Calculated properties

At the DD-RSH-CAM level, Bi on Al's site in GaAl7N8 (Cm) (an ordered alloy, on the 4b site with 4 N neighbours at a mean 1.89 Å) shows a distance from the Bi atom to its nearest neighbour, N (charge +2) of 2.06 Å, a displacement of the Bi atom from the lattice site (charge +2) of 0.01 Å, a distance from the Bi atom to its nearest neighbour, N (charge +1) of 2.15 Å, a displacement of the Bi atom from the lattice site (charge +1) of 0.02 Å, a distance from the Bi atom to its nearest neighbour, N (charge 0) of 2.20 Å and a displacement of the Bi atom from the lattice site (charge 0) of 0.09 Å.